{"compound": "amorphous mixed oxide of indium, gallium and zinc in the atomic proportions 1:4:1", "system": "In atom (bonded to 6 O; 3.42 Å from the defect) at interstitial H (charge -1; as H on metal; nearest metals Ga at 1.6 Å, Ga at 1.6 Å, Ga at 2.5 Å, Ga at 3.1 Å and Ga at 3.3 Å)", "method": "r²SCAN", "remark": "not checked against measurements; a learned potential made the glass; usually not the lowest form at this charge; includes a lasting rearrangement of the glass; without the cell's charged background, about 0.2 eV higher per unit of positive charge; with the core hole its sign may differ", "initial-state chemical shift of the In 1s binding energy from its mean in the defect-free film [eV]": 0.33, "defect-induced initial-state shift in the In 1s binding energy of the same atom [eV]": 0.03}